- ordered AlSb₀.₅As₀.₅ (I4̄2d): r2SCAN+rVV10 bulk elastic modulus 66 GPa
- Nb₃Ir (Pm3̄n): DFT-r2SCAN bulk elastic modulus 234 GPa
- Sr₁₆V₁₂O₃₉ (P1): r2SCAN+U bulk elastic modulus 147 GPa
- Cr₂VO₆ (P4₂/mnm): DFT-r2SCAN bulk elastic modulus 243 GPa
- cryolite-type Na₃InF₆: r2SCAN+rVV10 bulk elastic modulus 51 GPa
- inverse perovskite Ca₃SnO: r2SCAN+rVV10 bulk elastic modulus 62 GPa
- FeCo₄Ga (P3m1): DFT-r2SCAN bulk elastic modulus 185 GPa
- LaRu4Sb12 (Im-3): DFT-r2SCAN bulk elastic modulus 104 GPa; vs observed: bulk modulus 98 GPa (filled skutterudite)